Simulation summary

the gas-phase ligand exchange WCl6 + Si2H6 → WHCl5 + SiH3SiH2Cl | ωB97X-D3(BJ) | W-H distance (new bond in the first product): 1.65 Å | W-H Mayer bond order (new bond in the first product): 0.87 | Hirshfeld charge on the W in the first product: 0.53 e | Si-Cl distance (new bond in the second product): 2.06 Å | Si-Cl Mayer bond order (new bond in the second product): 1.11 | Hirshfeld charge on the Si at the reaction site in the second product: 0.25 e
gas-phase ligand exchange WH2Cp2 + AlCl3 → WHCp2Cl + AlHCl2 | ωB97X-D3(BJ) | W-H distance (reacting bond in the first reactant): 1.70 Å | W-H Mayer bond order (reacting bond in the first reactant): 0.90 | Hirshfeld charge on the W in the first reactant: 0.17 e | Al-Cl distance (reacting bond in the second reactant): 2.07 Å | Al-Cl Mayer bond order (reacting bond in the second reactant): 1.27 | Hirshfeld charge on the Al in the second reactant: 0.54 e
the transition state of the gas-phase protolysis WH2Cp2 + HCOOH → WH(HCOO)Cp2 + H2, singlet path | ωB97X-D3(BJ) | W-H distance (breaking bond): 2.31 Å | W-H Mayer bond order (breaking bond): 0.20 | H-O distance (breaking bond): 1.84 Å | H-O Mayer bond order (breaking bond): 0.00 | W-O distance (forming bond): 2.78 Å | W-O Mayer bond order (forming bond): 0.27
the reactant complex of the gas-phase protolysis WH2Cp2 + HCOOH → WH(HCOO)Cp2 + H2, singlet | ωB97X-D3(BJ) | W-H distance (bond that the reaction breaks): 1.71 Å | W-H Mayer bond order (bond that the reaction breaks): 0.88 | H-O distance (bond that the reaction breaks): 1.00 Å | H-O Mayer bond order (bond that the reaction breaks): 0.88 | W-O distance (bond that the reaction forms): 3.68 Å | W-O Mayer bond order (bond that the reaction forms): 0.00